Computed values

NiGa(BO3)2 (space group P-1) by HSE06 → theoretical E_gap 2.1 eV
Pu₂P₃N₇ (space group P2₁2₁2, orthorhombic) by r2SCAN → distance to the convex hull 0.0 meV atom⁻¹, cohesive energy per atom 5.30 eV per atom, volumetric mass density 7.83 g/cm^3, heat of formation with spin-orbit effects included -1.108 eV per atom
PuPa₃Cs₄S₁₂ (space group Im-3m, cubic) by r2SCAN+rVV10 → total magnetic moment per atom 0.0 μB per atom
AlV₈ (space group I4/mmm, tetragonal) by r2SCAN → cell volume per atom 14 A^3/atom